The (10-10) surface of Mg3Y3Rh2Zn (P-62m) (12.8 Å film) was studied in DFT-r2SCAN, where its mean distance to the nearest neighbour equals 2.757 Å, its distance between the film's outermost nuclei equals 11.62 Å and its shortest distance between two atoms equals 2.636 Å.
ordered In0.75Al0.25Sb (11-20) (P3m1, no. 156) (9.1-Å-thick slab) was studied in DFT-HSE06, where its mean distance to the nearest neighbour equals 2.751 Å, its distance between the film's outermost nuclei equals 7.521 Å and its shortest distance between two atoms equals 2.629 Å.
The (010) surface of Pt2B (Fddd) (4.3 Å film) was studied in DFT-r2SCAN, where its mean distance to the nearest neighbour equals 2.122 Å, its distance between the film's outermost nuclei equals 2.540 Å and its shortest distance between two atoms equals 2.101 Å.
ordered Sr0.5Ca0.5NbO3 (100) (I-42m, no. 121) (11.2-Å-thick slab) was studied in DFT-r2SCAN, where its mean distance to the nearest neighbour equals 2.078 Å, its distance between the film's outermost nuclei equals 10.24 Å and its shortest distance between two atoms equals 1.881 Å.
The (11-20) surface of Hf2Ni4ZnAl (P-3m1) (10.1 Å film) was studied in DFT-r2SCAN, where its mean distance to the nearest neighbour equals 2.458 Å, its distance between the film's outermost nuclei equals 8.206 Å and its shortest distance between two atoms equals 2.398 Å.
The (0001) surface of Ba3SrPt3 (R-3) (12.0 Å film) was studied in DFT-r2SCAN, where its mean distance to the nearest neighbour equals 3.066 Å, its distance between the film's outermost nuclei equals 9.785 Å and its shortest distance between two atoms equals 3.059 Å.
Within DFT-r2SCAN, the (010) surface of ScIn2GaN4 (C2/m) (8.0 Å film) is found to have a mean distance to the nearest neighbour of 2.128 Å, a distance between the film's outermost nuclei of 6.473 Å and a shortest distance between two atoms of 2.007 Å.
Within DFT-PBEsol, a (100) film of Ti2Pt (about 8 Å thick, with Cu for the outermost Pt) is found to have a mean distance to the nearest neighbour of 2.649 Å, a height between the outermost atoms of 6.119 Å and a distance from a replaced site to the nearest atom of the rest of the film of 2.623 Å.